Computed values

orthorhombic FeTeS (space group Pmn2$_1$) by r2SCAN (remark: doubtful: it includes the strain energy of another functional's geometry) -> E$_{mix}$ (ref. FeTe$_2$ and FeS$_2$, both Pnnm) 94.34 meV/atom
monoclinic Fe$_2$TeS$_3$ (space group Pm) by r2SCAN (remark: doubtful: it includes the strain energy of another functional's geometry) -> E$_{mix}$ (ref. FeTe$_2$ and FeS$_2$, both Pnnm) 110.5 meV/atom